First-principles data

r²SCAN predicts that Ag2 Mg1 Zr1 (space group Fm-3m) has a partial DOS of Zr 4d states at EF per eV and Zr atom of 1.06 and a partial DOS of Ag 4d states at EF per eV and Ag atom of 0.057.
r²SCAN predicts that Cu1 Sr1 (space group Pnma) has a partial DOS of Sr 4d states at EF per eV and Sr atom of 0.59 and a partial DOS of Cu 3d states at EF per eV and Cu atom of 0.056.
r²SCAN gives Pd8 Sr3 Y1 (space group R3m) a partial DOS of Sr 4d states at EF per eV and Sr atom of 0.39, a partial DOS of Y 4d states at EF per eV and Y atom of 0.78 and a partial DOS of Pd 4d states at EF per eV and Pd atom of 0.30.
r²SCAN gives Be5 Rh3 (space group Cmmm) a partial DOS of Rh 4d states at EF per eV and Rh atom of 0.16.
r²SCAN gives Pd3Au3Al2 (space group P-62m) a partial DOS of Pd 4d states at EF per eV and Pd atom of 0.31, a partial DOS of Au 5d states at EF per eV and Au atom of 0.11 and a partial DOS of Al 3p states at EF per eV and Al atom of 0.53.
r²SCAN predicts that Ba3 Ge2 (space group P4/mbm) has a partial DOS of Ba 5d states at EF per eV and Ba atom of 0.57, a partial DOS of Ge 4s states at EF per eV and Ge atom of 0.014 and a partial DOS of Ge 4p states at EF per eV and Ge atom of 0.81.
r2SCAN+rVV10 gives Ga1 Ge1 Sb1 (space group P-3m1) a partial DOS of Ga 4s states at EF per eV and Ga atom of 0.002, a partial DOS of Ga 4p states at EF per eV and Ga atom of 0.027, a partial DOS of Ge 4s states at EF per eV and Ge atom of 0.017, a partial DOS of Ge 4p states at EF per eV and Ge atom of 0.048, a partial DOS of Sb 5s states at EF per eV and Sb atom of 0.003 and a partial DOS of Sb 5p states at EF per eV and Sb atom of 0.064.
r²SCAN gives CaPd4Au8 (space group I4/mmm) a partial DOS of Ca 3d states at EF per eV and Ca atom of 0.15, a partial DOS of Pd 4d states at EF per eV and Pd atom of 0.35 and a partial DOS of Au 5d states at EF per eV and Au atom of 0.11.
r²SCAN gives In1 Rh1 Zr1 (space group P-62m) a partial DOS of Zr 4d states at EF per eV and Zr atom of 0.82, a partial DOS of Rh 4d states at EF per eV and Rh atom of 0.54, a partial DOS of In 5s states at EF per eV and In atom of 0.021 and a partial DOS of In 5p states at EF per eV and In atom of 0.57.
r²SCAN predicts that Cu1 Rh1 Zn4 (space group Cmcm) has a partial DOS of Rh 4d states at EF per eV and Rh atom of 0.62, a partial DOS of Cu 3d states at EF per eV and Cu atom of 0.11 and a partial DOS of Zn 3d states at EF per eV and Zn atom of 0.009.
r²SCAN predicts that La4 Mg1 (space group R-3m) has a partial DOS of La 5d states at EF per eV and La atom of 1.43 and a partial DOS of La 4f states at EF per eV and La atom of 0.13.
r²SCAN gives cubic Laves phase SrPd2 (space group Fd-3m) a partial DOS of Sr 4d states at EF per eV and Sr atom of 0.18 and a partial DOS of Pd 4d states at EF per eV and Pd atom of 0.20.
r2SCAN+rVV10 gives As2 La6 S1 Te3 (space group C2/m) a partial DOS of S 3p states at EF per eV and S atom of 0.038.
r²SCAN gives La3 N6 V2 (space group I4/mmm) a partial DOS of La 5d states at EF per eV and La atom of 0.20, a partial DOS of La 4f states at EF per eV and La atom of 0.054, a partial DOS of V 3d states at EF per eV and V atom of 0.75 and a partial DOS of N 2p states at EF per eV and N atom of 0.065.
r²SCAN predicts that Pd15 Sb1 Sn4 (space group P4/mmm) has a partial DOS of Pd 4d states at EF per eV and Pd atom of 0.13, a partial DOS of Sn 5s states at EF per eV and Sn atom of 0.010, a partial DOS of Sn 5p states at EF per eV and Sn atom of 0.15, a partial DOS of Sb 5s states at EF per eV and Sb atom of 0.028 and a partial DOS of Sb 5p states at EF per eV and Sb atom of 0.44.
r2SCAN+rVV10 predicts that La3 O1 Sb2 (space group Pnma) has a partial DOS of La 5d states at EF per eV and La atom of 0.99, a partial DOS of La 4f states at EF per eV and La atom of 0.089, a partial DOS of Sb 5s states at EF per eV and Sb atom of 0.004, a partial DOS of Sb 5p states at EF per eV and Sb atom of 0.087 and a partial DOS of O 2p states at EF per eV and O atom of 0.056.